DFT results

With MACE-MPA-0 (machine-learned potential), we obtain for ordered TlBr₀.₅Cl₀.₅ [P4/mmm, #123] an alloy formation enthalpy from the Fm3̄m parent compounds TlBr and TlCl of 5.433 meV per atom.